First-principles data

Task: estimate the r2SCAN+SOC result for Mo substituting for Ta (site 2 of 7) in Ta15Nb (space group Cmmm) (1 in 45).
Answer: density of states N(E) averaged over approximately EF ± 0.4 eV 1.287 states/eV per atom